{"compound": "PtNiGeSi", "space_group": "Pmc2_1", "system": "(010)-oriented surface, 18.0 Å thick film", "method": "GGA-PBE", "mean density of states in a window of roughly ±0.2 eV centred on EF [states/eV per atom]": 0.410}
{"compound": "CdO", "space_group": "Fm-3m", "system": "(001) surface, 11.8 Å film", "method": "r²SCAN+D3(BJ)", "CBM depth below vacuum [eV]": 4.79}
{"compound": "Y4As2S3", "space_group": "P-6m2", "method": "r²SCAN", "lattice parameter along the a axis [angstrom]": 8.264, "unit cell dimension c [angstrom]": 3.892}
{"compound": "CoAuCuIn", "space_group": "F-43m", "system": "(110)-oriented surface, 6.4 Å thick film", "method": "AM05", "remark": "doubtful", "specific surface energy [J/m2]": 1.50}
{"compound": "TaNbSi2C4", "space_group": "P3m1", "system": "neutral point defect Nb_Si (site 1 of 2), 32-site supercell", "method": "GGA-PBEsol", "avg. 1NN radial relaxation around the defect (+ outward, − inward) [angstrom]": 0.126, "maximum change in position of a host atom [angstrom]": 0.151}
{"compound": "In2AlN3", "space_group": "Imm2", "system": "(010)-oriented surface, 15.2 Å thick film", "method": "revTPSS", "CBM depth below vacuum [eV]": 4.46}
{"compound": "Sr2Ca4SnGeO2", "space_group": "Cmmm", "method": "GGA-PBEsol", "calculated band gap [eV]": 0.00}
{"compound": "Ga2SeS", "space_group": "Pmn21", "system": "(100) surface, 9.3 Å film", "method": "r²SCAN", "IP [eV]": 5.42}
{"compound": "TaSnSe4", "space_group": "P2/m", "system": "nanosheet, N = 4 layers", "method": "DFT-LDA", "remark": "doubtful: it includes the strain energy of another functional's geometry", "cleavage energy Ecl [J/m2]": 0.37}
{"compound": "HfO2", "space_group": "C2/m", "system": "(100)-oriented surface, 6.3 Å thick film", "method": "GGA-PBE", "IP [eV]": 5.62}
{"compound": "fcc Cu", "system": "(110)-oriented surface, 14.2 Å thick film", "method": "MEAM (force field)", "specific surface energy [J/m2]": 1.41, "lab value": "Cu (fcc, Fm-3m): mean surface energy = 1.75 J/m²"}
{"compound": "In2AlAs3", "space_group": "I-4m2", "system": "neutral point defect V_In, 30-atom simulation cell, with respect to the elemental phases", "method": "MACE-MPA-0 (machine-learned potential)", "energy of formation [eV]": 2.15}
{"compound": "Ge5Si", "space_group": "P3m1", "system": "(11-20)-oriented surface, 6.1-Å-thick slab passivated with hydrogen", "method": "DFT-LDA", "remark": "doubtful: it includes the strain energy of another functional's geometry", "surface energy referenced to the bulk and molecular H2 [J/m2]": 0.134}
{"compound": "Al2AsP", "space_group": "P2_1/m", "method": "PET-OMAD-S (machine-learned potential)", "incompressibility [GPa]": 67}
{"compound": "GaAlP2", "space_group": "Pmn2_1", "system": "(100)-oriented surface, 5.8 Å thick film", "method": "rSCAN", "remark": "doubtful: it includes the strain energy of another functional's geometry", "specific surface energy [J/m2]": 0.94}
{"compound": "Ge4H", "system": "nanosheet", "method": "GGA-PBEsol", "IP [eV]": 4.36}